Calculated properties

We ran r2SCAN-D4//ωB97X-D3(BJ) on the gas-phase ion-pair formation e⁻ + Mo(CO)(PH3) → Mo(PH3)⁻ (as loosely held pieces) + CO⁺ + e⁻ (remark: not checked against measurements; a ground state's spin is unsure; the neutral has a lower form) and found that its thermodynamic threshold energy at 0 K is 15.15 eV.

We ran B3LYP-D4/C-PCM on the third transition state in the aqueous cleavage of the Ga-O bond of Ga(OH)2(H2O)-OSn(OH)3 (a cluster model of an oxide of In, Ga, Zn or Sn, such as IGZO or ITO) by HF2⁻ (3 further explicit waters, etchant at 1 mol/L, a path on which the metal first binds the new group; at this point: Ga-O breaks) and found that its Ga–O distance to the leaving group is 2.715 Å and its modulus of the imaginary frequency ωi is 65 cm^-1.

We ran binary-encounter-Bethe (BEB) theory on Hartree-Fock orbitals with an ωB97M-V threshold on gaseous PO(OMe)2 (name: dimethoxooxophosphorus) (remark: this method missed its lab check) and found that its maximum of the total ionization cross section σ_ion(E) for electron collisions is 11.9 Å².

We ran LAK on r2SCAN geometries on a Zn atom (bonded to 4 O and 1 H; to 4 O without the defect; 1.90 Å from the defect) at an O vacancy holding two H (charge +2; as one H on metal and a hydroxyl; the missing O was bonded to 2 Ga and 1 Zn; nearest metals Ga at 1.7 Å, Zn at 2.1 Å, Ga at 2.9 Å, Ga at 3.1 Å and Zn at 3.3 Å) in In-Ga-Zn oxide (amorphous, 1:2:1 metal atomic ratio) (remark: such values missed their lab check; a learned potential made the glass; includes a lasting rearrangement of the glass) and found that its electric quadrupole interaction constant C_Q(⁶⁷Zn) is -23.5 MHz.

When the yttrium–yttrium complex (YAl–YAl) in sapphire (Al2O3) (charge +2, spin 1, about C1 symmetry, nucleus: O with 3 Al at 1.89 to 2.01 Å and 1 Y at 2.52 Å, 7.33 Å from the atom with the most spin) is calculated with HSE06, the ¹⁷O principal hyperfine coupling constant (smallest in magnitude) is 24.6 MHz, the principal component of A(¹⁷O) with the second-largest magnitude is 24.7 MHz, the principal component of A(¹⁷O) with the largest absolute value is -121 MHz and the core contribution to the ¹⁷O Fermi contact term is 41.1 MHz.

When Cu(P(CH3)3)(acac) adsorbed on Al-terminated θ-CuAl2(001) precovered with 15.9 Al per nm² (1.83 nm² cell, acac: acetylacetonate) is calculated with rev-vdW-DF2 (remark: an adsorbed state may be short-lived), the d_min(Cu–Al), adsorbate Cu to surface Al is 2.51 Å, the d_min(O–Al), adsorbate O to surface Al is 1.79 Å, the d_min(C–Al), adsorbate C to surface Al is 2.15 Å, the max. C-C bond length (adsorbate) is 1.53 Å, the maximum C–O bond distance in the adsorbate is 1.44 Å and the intramolecular Cu–O bond length of the adsorbed species is 2.20 Å.

We ran r2SCAN on HSE06 geometries on Be on Ga's site next to Ti on Ga's site in beta-Ga2O3 (C2/m) (charge +1, spin 1/2, on the Ga site with 4 O at a mean 1.84 Å and the Ga site with 6 O at a mean 2.00 Å, about Cs symmetry, nucleus: Ga with 6 O at 1.94 to 2.10 Å, 4.18 Å from the atom with the most spin, mean of 2 alike) (remark: the isotropic part lacks core polarization; in a test radical the isotropic part was over 25% off the all-electron value) and found that its Fermi contact term for ⁶⁹Ga is -6.28 MHz and its axial hyperfine coupling constant b of ⁶⁹Ga (with A∥ = a + 2b) is 0.19 MHz.

When Cu(N,N'-dimethylacetamidinato)* → Cu(CH3NC(CH3)NCH2)* + H* on the (111) surface of Cu (Me-amd: N,N'-dimethylacetamidinate) is calculated with harmonic transition-state theory on RPBE//rev-vdW-DF2, the log10 of the reaction probability per gas-surface collision at 300 °C is -1.4.

We ran HSE06 on the sulfur–vacancy complex (SC–VC) in 4H-SiC (P63mc, #186) (first defect on the hexagonal (h) and second on the cubic (k) C site, net magnetic moment 0 μB when the charge is +2 and 1 μB when it is +1) (remark: such barriers missed their lab check, and real ones can be far lower) and found that its Marcus barrier height for electron trapping at the defect with charge +2 is 0.29 eV, its classical barrier to hole trapping by the defect in charge state +1, from configuration-coordinate curves is 0.51 eV and its nonradiative hole capture barrier in the Marcus approximation, charge state +1 before capture is 0.22 eV.

We ran rev-vdW-DF2 on SiH2I adsorbed on Si-terminated tetragonal MoSi2(112) precovered with 14.5 F per nm² (1.24 nm² cell) (remark: the surface itself rearranges; the layer rearranges into a higher form than its reference, and a lower one may exist; the layer has a lower arrangement that the search missed; may include a further rebuilding of the surface) and found that its shortest bond between an Si atom of the adsorbate and an Si atom of the surface is 2.41 Å, its intramolecular Si–H bond length of the adsorbed species is 1.49 Å and its intramolecular Si–I bond length of the adsorbed species is 2.44 Å.

We ran r2SCAN+rVV10 on polar o-HfO2 with 6.25% of the cations replaced by Sc and 1.56% of the O sites left vacant as compensation (uniform switching through the tetragonal structure, (001) film, ε_biax = -2%, one quasirandom Hf30Sc2O63 cell) and found that its mean distance moved by the anions relative to the cations is 0.568 Å and its Z* of an anion averaged over its travel is -2.02 e.

When the reaction of H3PO4 with Al(OH)2(H2O)–PH2 (model compound for AlP) that cleaves the Al–P linkage in aqueous solution (3 added explicit waters, c(etchant) = 1 mol/L, via initial addition of the new group to the metal) is calculated with LC-ωPBE-D3(BJ)/SMD//B3LYP-D4 (remark: this method missed its lab check; the metal has fewer neighbors than in many solids, so may react far more easily than its film; the metal may hold too few waters; ωB97M-V's barriers on metals are below measured ones), the ΔG‡(25 °C, largest rise from reactants or any earlier minimum) is 21.9 kJ mol⁻¹ and the log10 of the Eyring rate constant per bond (s⁻¹) at 25 °C and 1 M etchant is 8.9.

When In on Ga's site next to a vacancy of Ga in wurtzite GaN (P63mc) (charge -1, spin 1, about Cs symmetry, nucleus: Ga with 4 N at 1.87 to 1.97 Å, 3.86 Å from the atom with the most spin) is calculated with DD-PBE0 on HSE06 geometries, the CQ(⁶⁹Ga) is -26.1 MHz and the spin density integrated over the atom's Voronoi cell is -0.002 electrons.

When the gas-phase dissociation Se(NH2)(NHtBu)⁺ → Se(NH2)⁺ + NHtBu is calculated with ωB97M-V//ωB97X-D3(BJ) (remark: not checked against measurements; spin-contaminated; the ion is at best metastable), the dissociation energy (T = 0 K) is 3.28 eV.

When the gas-phase abstraction SiH(N(CH3)2)3 + H → SiH(N(CH2)(CH3))(N(CH3)2)2 + H2 is calculated with ωB97M-V//ωB97X-D3(BJ) (remark: this method missed its lab check on activation energies), the doublet TS enthalpy relative to isolated reactants (T = 298 K) is 10.8 kJ mol⁻¹.

We ran LAK on r2SCAN geometries on an In atom (bonded to 5 O; 2.50 Å from the defect) at interstitial H (charge +1; as a hydroxyl; nearest metals In at 2.5 Å, Zn at 2.5 Å, Zn at 2.6 Å, Zn at 2.8 Å and Zn at 2.8 Å) in a-InZnO (In:Zn = 1:5) (remark: such values missed their lab check, which had only other elements; a learned potential made the glass; includes a lasting rearrangement of the glass) and found that its ¹¹⁵In quadrupolar coupling constant C_Q is 232 MHz.

When a Ge atom (bonded to 2 Si at 2.41 to 2.49 Å and 1 Ge at 2.47 Å; 2.0 Å from the defect's centre; 6.2 Å into the Si0.5Ge0.5 from the interface) at a Ge vacancy (charge -1; spin moment 1 μB; 4.9 Å into the Si0.5Ge0.5 from the interface) in a stack of epi-Si0.5Ge0.5 on (001) Si with no strain relaxation is calculated with r2SCAN ΔSCF on HSE06 geometries (remark: atoms' shifts narrowly missed their lab check; one small model of the interface; the mean of any spin-split line), the Ge 2p core-level shift (CLS) referenced to the same atom in the defect-free cell is -0.83 eV.

When B on Si's site next to B on Si's site in Si2N2O (Cmc21) (charge -1, spin 1/2, about C1 symmetry, nucleus: N with 1 B at 1.59 Å and 2 Si at 1.71 to 1.73 Å, 2.64 Å from the atom with the most spin) is calculated with r2SCAN on HSE06 geometries (remark: in a test radical the isotropic part was over 25% off the all-electron value), the isotropic part of the nitrogen-14 hyperfine tensor is 6.92 MHz and the ¹⁴N anisotropic hyperfine constant b (A∥ = a + 2b) is 2.25 MHz.

When a regular germanium-germanium bond close to the Ge(001)/nitrided GeO2 interface (1.1 Å into the Ge from interface 2, total charge 0, reaction: among the atoms of Ge-Ge + NH3, a step that breaks Ge-N, Ge-Ge and N-H and forms Ge-H, Ge-H, Ge-O and Ge-N) is calculated with HSE06 (remark: one path at one site in one model; an end point may not be fully relaxed; the path dips below its start; not checked against measurements), the IS energy referenced to the separated reactants, neutral site and gas-phase NH3 is 0.78 eV.

When a surface Mo atom (bonded to 10 Mo, and to C of the adsorbate; level with the adsorbate-free surface's top heavy atom; one of 2 alike) beside intact adsorbed SiPh(OMe)3 on Mo(110) (clean surface) (surface concentration Γ = 0.65 nm⁻²) is calculated with r2SCAN+rVV10, the minimum Mo–Mo bond length is 2.65 Å, the largest bonded Mo–Mo distance is 3.16 Å and the bond length between surface Mo and adsorbate C is 2.50 Å.

When a surface Zr atom (bonded to 6 O, and to N of the adsorbate; 0.9 Å below the adsorbate-free surface's top heavy atom; one of 2 alike) beside intact adsorbed SiH(NMe2)3 on bare monoclinic ZrO2(-111) (coverage 0.75 per nm²) is calculated with r2SCAN ΔSCF on r2SCAN+rVV10 geometries (remark: its lab check passed, but had no case like this; less sure for a transition metal in a compound), the initial-state Zr 3d5/2 chemical shift referenced to the substrate signal is -0.20 eV.

When the recoil ejection of GaCl from the surface of initially bare amorphous InGaZnO4, then modified (added HCl: 6.0 per nm²) (kick along the outward normal to the group GaCl as a whole with ligands that it shared with its neighbours, which has 4 Ga-O and 1 Cl-Zn bonds to the surface and whose Ga lies 3.52 Å below the highest atom, 1.16 nm² cell at 0 K) is calculated with r2SCAN+rVV10 on r2SCAN geometries (remark: not checked against measurements; a learned potential made the glass), the frozen-geometry removal energy E_rem of neutral GaCl is 10.42 eV.

When a Si vacancy near the interface of Al2O3 on Si(001) (0.4 Å into the Si from interface 2, the lower (001) face of Si against Al2O3, at a site bonded to 2 O + 2 Si) is calculated with r2SCAN (remark: one site in one model; includes a wider rearrangement of the stack; not converged with the cell's size; the same calculation in HSE06 missed its lab check), the E(0/-1) − EV, with EV of Si is 0.21 eV and the E(-1/-2) − EV, with EV of Si is 0.60 eV.

We ran LAK ΔSCF on r2SCAN geometries on the nearest metal to an H on metal at an O vacancy holding two H (charge +2) in a-InZnO (In:Zn = 5:1) (remark: not checked against measurements; a learned potential made the glass; without the cell's charged background, about 0.2 eV higher per unit of positive charge; some sites include a lasting rearrangement of the glass) and found that its avg. ΔBE(In 3d) (4 In sites, vs. mean In BE of the defect-free film) is 0.39 eV, its lowest In 3d binding energy shift among 4 In sites with respect to the In average in the defect-free film is 0.10 eV and its In 3d core-level shift (CLS) from the mean In 3d BE of the defect-free film, maximum across the 4 sites that are In is 0.63 eV.